CrNbO14P4 in P1, #1, temperature: 600 | r2SCAN+U | 4-phonon to total scattering rate ratio τ_4ph⁻¹/τ_tot⁻¹ for heat-carrying modes (phonon BTE, r2SCAN+U, 600 K): 31.2 % | phonon mean free path at 50% cumulative lattice thermal conductivity at 600 K (BTE, r2SCAN+U): 13.2 nm